DFT results

HISS gives interstitial O near the interface of SiO2 on 4H-SiC(11-20) (7.4 Å into the 4H-SiC from interface 2, bonded to 1 C + 1 Si at charge 0, bonded to 4 Si at charge -2) (remark: one site in one model; the same calculation in HSE06 missed its lab check) an effective electron correlation energy, U_eff, of the defect in charge state -1 of -2.09 eV. TASK predicts that near-interface N_O in an a-HfO₂/a-SiO₂ stack (distance to interface 1 = 0.7 Å, in a-HfO₂, nearest neighbors 1 × Hf, 1 × Si) (remark: one site in one model; the same calculation in HSE06 missed its lab check) has an effective electron correlation energy, U_eff, of the defect in charge state 0 of -0.01 eV. HSE06 gives interstitial O near the a-HfO₂/a-In₃GaZn₂O₈ interface (5.4 Å deep in the amorphous In₃GaZn₂O₈ measured from interface #2, number of bonds: 2 to O for charge +2 e, 2 to In and 1 to Zn for charge -2 e) (remark: one site in one model; its depth differs with its charge; this method missed its lab check) an effective electron correlation energy, U_eff, of the defect in charge state +1 of -0.35 eV. r2SCAN gives interstitial hydrogen close to the interface of m-ZrO₂(001) with amorphous SiO₂ (d = 1.5 Å from interface 1 into a-SiO₂, bonding: 1 O (q = +1), 1 Si (q = -1)) (remark: one site in one model; includes a wider rearrangement of the stack; the H stays a proton, with its electrons on the stack's own atoms; not converged with the cell's size; its depth differs with its charge; the same calculation in HSE06 missed its lab check) an effective electron correlation energy, U_eff, of the defect in charge state 0 of -1.81 eV.